We ran PBE on Sb_P^× (next to 5 In) in In2AlP2Sb (space group No. 107) (cell size N_atoms = 30) and found that its mean outward relaxation of the nearest neighbours around the defect is 0.361 Å and its largest displacement magnitude among host-lattice atoms is 1.765 Å.